Simulation summary

monoclinic ZrO2 [P21/c, no. 14], Ni at the Zr position
functional: r2SCAN, against HSE06's band edges
position of the defect's donor level below E_CBM: 4.31 eV
acceptor transition level relative to the valence band maximum: 1.52 eV
depth ΔE of the deepest defect level from the closer of Ec and Ev: 1.88 eV

CaLuIr4 [F-43m]
functional: DFT-r2SCAN
total magnetic moment per atom: 0.0 μB per atom

BiCu3Se4 [I-42m]
functional: DFT-HSE06
volume per atom: 24 Å³ per atom

Bi16Sc15MoO48 [R3, no. 146]
functional: DFT-r2SCAN
bulk modulus B0: 87 GPa

ordered BaZr0.75Ti0.25O3 [P4/mmm, no. 123]
functional: DFT-HSE06
volume per atom: 14 Å³ per atom

spinel Ni2CoO4 [Fd-3m, no. 227]
functional: DFT-r2SCAN
D_calc: 5.95 g/cc
signed distance to the hull of all other phases (positive above): -27 meV atom⁻¹
energy of cohesion: 4.86 eV per atom
total density of states (TDOS) at EF: 0.27 per eV per atom

Y2O2(O2) [C2/m, no. 12]
functional: DFT-r2SCAN
reflectance at a wavelength of 58.4 nm from time-dependent density functional theory: 6.1 %
reflectance at a wavelength of 30.4 nm from time-dependent density functional theory: 3.62 %
TDDFT absorption depth at 58.4 nm: 8.9 nm
TDDFT absorption depth at 30.4 nm: 11.4 nm

Ba2VN3 [Cmce, no. 64]
functional: DFT-r2SCAN
total magnetic moment per atom: 0.0 μB per atom